First-principles data

According to PBEsol+DMFT, NbSe3S8 in C2 has a long-time d-shell moment in the paramagnet (maximum over sites) of 0.441 μ_B, a max. d-shell μ_inst of 1.733 μ_B and a quasiparticle mass enhancement factor m*/m_b of 1.238.
According to PBEsol+DMFT, ZrNi2P2 in P-3m1 has a long-time d-shell moment in the paramagnet (maximum over sites) of 0.088 μ_B, a max. d-shell μ_inst of 1.006 μ_B and a quasiparticle mass enhancement factor m*/m_b of 1.224.
According to PBEsol+DMFT, CuGeF6 in P-1 (-0.5% biaxial strain in the (001) plane) has a long-time d-shell moment in the paramagnet (maximum over sites) of 0.972 μ_B and a max. d-shell μ_inst of 0.988 μ_B.
According to PBEsol+DMFT, L12 Mn3Ge in Pm-3m (+1.2% uniaxial strain along [001]) has a long-time d-shell moment in the paramagnet (maximum over sites) of 2.891 μ_B and a max. d-shell μ_inst of 3.235 μ_B.
At the PBEsol+DMFT level, Zr2TiCu in P4/mmm shows a long-time d-shell moment in the paramagnet (maximum over sites) of 0.100 μ_B, a max. d-shell μ_inst of 1.636 μ_B and a quasiparticle mass enhancement factor m*/m_b of 1.046.
At the PBEsol+DMFT level, V4SnN2O in P-6m2 (on the lattice of Ti4SnN2O) shows a long-time d-shell moment in the paramagnet (maximum over sites) of 0.684 μ_B, a max. d-shell μ_inst of 1.888 μ_B and a quasiparticle mass enhancement factor m*/m_b of 1.721.
At the PBEsol+DMFT level, TiIrGe in P-6m2 shows a long-time d-shell moment in the paramagnet (maximum over sites) of 0.176 μ_B, a max. d-shell μ_inst of 1.616 μ_B and a quasiparticle mass enhancement factor m*/m_b of 1.165.
At the PBEsol+DMFT level, Ti2AlAg in P4/mmm shows a long-time d-shell moment in the paramagnet (maximum over sites) of 0.464 μ_B, a max. d-shell μ_inst of 1.709 μ_B and a quasiparticle mass enhancement factor m*/m_b of 1.498.
According to PBEsol+DMFT, MgMnNi2C in P4/mmm (remark: not the ground state) has a long-time d-shell moment in the paramagnet (maximum over sites) of 1.886 μ_B, a max. d-shell μ_inst of 2.486 μ_B and a quasiparticle mass enhancement factor m*/m_b of 3.775.
At the PBEsol+DMFT level, Sr2MnSnO6 in I4/m (-2.4% biaxial strain in the (001) plane) shows a long-time d-shell moment in the paramagnet (maximum over sites) of 2.953 μ_B and a max. d-shell μ_inst of 3.151 μ_B.
According to PBEsol+DMFT, Zr2VWCo2Si4 in C222 has a long-time d-shell moment in the paramagnet (maximum over sites) of 0.984 μ_B, a max. d-shell μ_inst of 2.058 μ_B and a quasiparticle mass enhancement factor m*/m_b of 1.652.
At the PBEsol+DMFT level, Nb3In in Pm-3n (at 6 GPa) shows a long-time d-shell moment in the paramagnet (maximum over sites) of 0.190 μ_B, a max. d-shell μ_inst of 1.749 μ_B and a quasiparticle mass enhancement factor m*/m_b of 1.139.
According to PBEsol+DMFT, MoP in P-6m2 (+2.25% shear strain between [11-20] and [1-100]) has a long-time d-shell moment in the paramagnet (maximum over sites) of 0.000 μ_B, a max. d-shell μ_inst of 1.715 μ_B and a quasiparticle mass enhancement factor m*/m_b of 1.090.
According to PBEsol+DMFT, Cr5Cu in P2/m has a long-time d-shell moment in the paramagnet (maximum over sites) of 0.473 μ_B, a max. d-shell μ_inst of 2.095 μ_B and a quasiparticle mass enhancement factor m*/m_b of 1.365.
According to PBEsol+DMFT, FeCo3Pd2 in P2/m (on the lattice of FeCo3Ni2) has a long-time d-shell moment in the paramagnet (maximum over sites) of 1.615 μ_B, a max. d-shell μ_inst of 2.285 μ_B and a quasiparticle mass enhancement factor m*/m_b of 2.318.
At the PBEsol+DMFT level, ferroelectric LiNbO3 (+1% biaxial strain in the (0001) plane) shows a long-time d-shell moment in the paramagnet (maximum over sites) of 0.047 μ_B and a max. d-shell μ_inst of 1.360 μ_B.